Calculated properties

According to DFT-LDA, a sheet of NbWS2Se2 (space group Cm) (2 layers) (remark: doubtful) has a work function of 6.04 eV.

At the GGA-PBE level, a (010)-oriented film of Fe₃Co (parent-cubic {110} orientation, thickness of about 8 Å, with replacement of the outermost cobalt by manganese) shows a net spin moment of 2.52 μB per atom.

According to PW91, Zr substituting for Hf in rock-salt HfC (space group Fm-3m) (1 in 16) (remark: doubtful) has a density of states within about 0.4 eV of the Fermi energy of 0.140 states/eV per atom.

At the GGA-PBE level, WC-type molybdenum phosphide (remark: doubtful: it includes the strain energy of another functional's geometry) shows a ΔHf of -0.67 eV/atom.

At the rev-vdW-DF2 level, a free-standing 2D crystal of ordered GeS₀.₅Se₀.₅ (space group P2₁/m) (N = 3 layers) shows an energy of cleavage of 0.51 J m⁻².

At the DFT-LDA level, the (112̄0) face of iron palladium (space group R3̄m) (8.0 Å thick layer) shows a work function of 4.61 eV.

At the GGA-PBE level, the (112̄0) face of AuZn (space group P6₃/mmc) (8.1 Å thick layer) shows a work function of 4.29 eV.

According to GGA-PBE, barium metaplumbate (space group Imma) has a ΔHf of -1.72 eV/atom.

According to rev-vdW-DF2, ordered MoS₁.₅Se₀.₅ (space group P2₁/m) has a direction-averaged hole mass mh (harmonic mean) of 0.865 m0.

At the LAK level, a neutral Pb vacancy in Pb2ZrTiO6 (space group Pm) (30-atom cell) shows a calculated widest DOS gap near the Fermi level EF of 1.790 eV and a calculated ε(lowest unoccupied) − ε(highest occupied) of 1.478 eV.

At the r2SCAN meta-GGA level, Cs2Mg2Br3I3 (space group P-6m2) (remark: doubtful: it includes the strain energy of another functional's geometry) shows a ΔHf of -1.81 eV/atom.

At the GGA-PBEsol level, ordered Ga₀.₂Al₀.₈Sb (space group R3m) shows a calculated bandgap of 0.63 eV. Experimentally, Ga0.2Al0.8Sb (alloy, F-43m) has a band gap of 1.49 eV (300 K, cast ingot, p-type 8.6e17 to 2.8e18 cm-3, optical).

According to GGA-PBEsol, V substituting for Mo (site 2 of 2) in CaCdMo2O8 (space group I-4) (1 in 4) has an a of 5.151 Å, a c lattice constant of 11.22 Å, a mean dopant-site bond length (CN = 4) of 1.730 Å and a volumetric strain based on volume per atom of -1.103 %.

According to GGA-PBEsol, the (010) surface of FeB-type LaSi (space group Pnma) (4.0 Å film) has an E_vac − E_CBM of 2.41 eV.

At the GGA-PBEsol level, the (11-20) surface of TiW2 (space group P-3m1) (11.1 Å film) shows an average nearest-neighbour interatomic distance of 2.649 Å, a geometric slab thickness excluding atomic radii of 8.954 Å and a minimum nearest-neighbour distance of 2.605 Å.

According to GGA-PBE, the (100) face of ordered AlSe₀.₅S₀.₅ (space group Pmn2₁) (7.5 Å thick layer) has a calculated direct gap Eg,dir of 1.682 eV.